[r2SCAN meta-GGA] LiCrTe2 (Pnnm, orthorhombic): net moment = 0.76 μB/atom